Simulation summary

crystal, symmetry, method, remark, bulk modulus [GPa]
MgIn2GeN4, I-42m, HSE12, -, 157
Cu3Ag3O2 (copper silver oxide), P1, GGA-PBEsol, -, 132
CsAuCdSe2, Cmme, PET-OMAD-S (machine-learned potential), -, 19
MnCd3O4, Pmmm, MACE-MPA-0 (machine-learned potential), not the ground state, 135